[r²SCAN] rhombohedral Ge3Sn6C in R3m, at a pressure of 3 GPa (remark: without LO-TO splitting): highest phonon wavenumber at q = 0 (without LO–TO splitting) = 551 1/cm
[rVV10] TiMoS2Te2 in P3m1: bulk modulus = 42 GPa
[AM05] tetragonal rubidium potassium sodium sulfide (RbKNa2S2) in P4mm: mixing enthalpy with respect to P4/nmm KNaS and P4/nmm RbNaS = 3.079 meV/atom
[r²SCAN] delafossite silver indium oxide in R-3m, +2% uniaxial strain parallel to [11-20]: strain energy = 2.427 meV/atom, σ_uniaxial (tensile > 0) = 2.668 GPa
[r²SCAN+D3(BJ)] trigonal HfV2S4Se2 in P-3m1: density = 5.184 g/cm3, mean nearest-neighbour distance = 2.450 Å, cell parameter a = 3.452 Å, length of lattice vector c = 17.58 Å, mean distance d_avg of the 6 nearest atoms from the V site = 2.452 Å
[HSE] orthorhombic calcium lanthanum gallium silicide (CaLaGaSi) in Amm2: density of states N(E) averaged over approximately E_F ± 0.2 eV = 0.310 states/eV per atom, mean Fermi speed = 3.984 10⁵ m/s
[B1WC] orthorhombic lithium silver sulfide (LiAgS) in Cmme: calculated band gap E_g = 2.76 eV
[EAM (force field)] hcp silver, [0001], [11-20] shear strain component = +4.5%: strain energy = 3.273 meV/atom, shear stress component = 1.367 GPa